Simulation summary

formula & symmetry & functional & directionally averaged hole effective mass (harmonic mean) [m_0] \\
\hline
InScZnO4 & R3m & PBE & 1.904 \\